According to PBEsol, ZnRb2GeTe4 in I-42m has a hole mass (harmonic mean over directions) of 0.642 m_e, a shear modulus (Hill average) of 9.64 GPa, a Young's modulus (Hill average) of 24.79 GPa, an elastic constant C11 of 32.52 GPa and an elastic constant C12 of 12.66 GPa.

According to rVV10, PbBrI in R-3m (-1% biaxial strain in the (0001) plane) has a lowest optical phonon at the zone centre (negative if imaginary) of 18.34 cm⁻¹.

At the r2SCAN level, Sc6Y2C in Fm-3m (at the lattice parameters of Y2Sc6O) (remark: doubtful) shows an electron-phonon coupling constant λ of 0.979 and an electrons' mean free path at 300 K of 1.163 nm.

According to PBEsol, HgMnCl2 in C2/m (under biaxial strain of +1.6% in the (010) plane) has a strain normal to the (010) plane of -0.485 %.